Calculated properties

Task: estimate the r2SCAN result for W-for-Cu substitution at the Al-terminated θ-CuAl₂(001)‖TiN(001) coincidence interface (most stable site, solute coverage 1 atom per 0.72 nm², 1:4 coincidence cell, 0° rotation, TiN strained 0.3% and 0.3%) (remark: an idealized interface, with no sites tried inside the TiN).
Answer: solute-to-nearest-Al distance for the W solute 2.51 Å, solute-to-nearest-Cu distance for the W solute 2.56 Å, solute-to-nearest-Ti distance for the W solute 3.35 Å, Bader charge of the W solute -4.43 e, Hirshfeld magnetic moment on the W solute atom 0.00 μ_B and Voronoi volume VV of solute W 13.6 Å³